DFT results

When the reaction Si-O + H2O → Si-OH + H-O of one molecule with one Si-O bond in SiO₂ (amorphous, densified) (at one 1.63 Å bond picked as typical, with the attacked Si bonded to 4 O, and the leaving O to 2 Si at an angle of 131° to the bond) is calculated with r2SCAN+rVV10 (remark: not checked against measurements; the glass is a bond-switching model; other bonds change too), the insertion energy of the intact molecule from the gas phase to a site beside the bond in the empty glass is -0.18 eV.
We ran PBE0-D3(BJ) on r2SCAN+rVV10 geometries on the reaction Si-O + H2 → Si-H + H-O of one molecule with one Si-O bond in FSG dielectric (SiOF) with [F] = 7 at.% (Si₃₆F₈O₆₈) (at one 1.62 Å bond picked for a low transition state, with the attacked Si bonded to 1 F and 3 O, and the leaving O to 2 Si at an angle of 122° to the bond) (remark: not checked against measurements; the glass is a bond-switching model) and found that its insertion energy of the intact molecule from the gas phase to a site beside the bond in the empty glass is -0.09 eV.